Within r²SCAN, MgZn4Te5 [#156] (gap: HSE06, wavelength: 589, thickness: 500) is found to have a computed Kane energy of the transition across the least direct gap of 5.74 eV.